Computed values

r²SCAN+rVV10 predicts that Bi5S7 (C2/m, monoclinic) has an elastic stiffness constant C46 of 0.2 GPa.

r²SCAN+rVV10 gives TiTa2S6 (C2/m, monoclinic) an elastic stiffness constant C46 of 30.5 GPa.

r2SCAN gives TaNb6Bi (Pm-3) an elastic stiffness constant C11 of 295 GPa, an elastic stiffness constant C12 of 112 GPa and an elastic stiffness constant C44 of 76.0 GPa.

r2SCAN gives SrNiIn2 (Cmcm, orthorhombic) an elastic stiffness constant C44 of 28.5 GPa, an elastic stiffness constant C55 of 17.7 GPa and an elastic stiffness constant C66 of 20.6 GPa.

r²SCAN+rVV10 gives CH2N4O (P41212, tetragonal) an elastic stiffness constant C11 of 15.6 GPa, an elastic stiffness constant C12 of 13.2 GPa, an elastic stiffness constant C13 of 13.1 GPa, an elastic stiffness constant C33 of 27.5 GPa, an elastic stiffness constant C44 of 8.8 GPa and an elastic stiffness constant C66 of 24.0 GPa.

r2SCAN gives Sc3Cu2Zn4 (C2/m, monoclinic) an elastic stiffness constant C44 of 49.9 GPa, an elastic stiffness constant C55 of 51.9 GPa, an elastic stiffness constant C66 of 51.7 GPa, an elastic stiffness constant C15 of -18.2 GPa, an elastic stiffness constant C25 of -9.2 GPa and an elastic stiffness constant C35 of -12.5 GPa.

r2SCAN gives VW2Al8 (C2/m, monoclinic) an elastic stiffness constant C46 of -17.3 GPa.

r²SCAN+rVV10 predicts that CsBiP2S6 (P21, monoclinic) has an elastic stiffness constant C11 of 39.5 GPa, an elastic stiffness constant C12 of 8.1 GPa, an elastic stiffness constant C13 of 14.9 GPa, an elastic stiffness constant C22 of 30.9 GPa, an elastic stiffness constant C23 of 13.3 GPa and an elastic stiffness constant C33 of 29.0 GPa.